Computed values

Compound; System; Theory; Remark; Result
gaseous Ru(Me-amd)2(NH2)2(CO); Me-amd: N,N'-dimethylacetamidinate; ωB97X-D3(BJ); a species has a lower, rearranged form; dipole moment 1.62 D
adatom of H on free-standing monolayer WSe2 (2H) under 2% biaxial compression; -; HSE; "the same atoms are lower as another defect; such sites, shapes and spins missed their lab check"; "height of the H atom above the sheet's outer atomic plane (charge 0) 1.15 Å; Bader charge of the H atom (charge 0) -0.08 e; net spin moment (charge -1) 0.0 μB; distance from the H atom to its nearest neighbour, Se (charge -1) 1.65 Å; height of the H atom above the sheet's outer atomic plane (charge -1) 1.19 Å; Bader charge of the H atom (charge -1) -0.20 e"
surface reaction CH3OH_ads → CH3O_ads + H_ads on tetragonal MoSi2(110) terminated by both Mo and Si atoms; -; harmonic transition-state theory on optB88-vdW//rev-vdW-DF2; the same calculation in rev-vdW-DF2 missed its lab check on barriers; "log10 of the forward rate constant in s⁻¹ (200 °C) 4.5; log10 of the forward rate constant in s⁻¹ (300 °C) 5.9; log10 of the forward rate constant in s⁻¹ (400 °C) 6.9; log10 of the backward rate constant in s⁻¹ (300 °C, per site at unit coverages) 0.7; log10 of the reaction probability per collision from the gas (300 °C) -2.8"
InP (F-43m) with N on 6.25% of the P sites (1.2×10²¹ cm⁻³); periodic array of neutral dopants, at the undoped r2SCAN+rVV10 lattice, no spin-orbit coupling; HSE06 on r²SCAN geometries; not checked against measurements; "shift on doping of the lowest level into which the conduction band edge splits -0.579 eV; spectral weight of the lowest level into which the conduction band edge splits 80 %; shift on doping of the second-lowest level into which the conduction band edge splits 1.084 eV; spectral weight of the second-lowest level into which the conduction band edge splits 10 %; shift on doping of the third-lowest level into which the conduction band edge splits 1.749 eV; spectral weight of the third-lowest level into which the conduction band edge splits 7 %"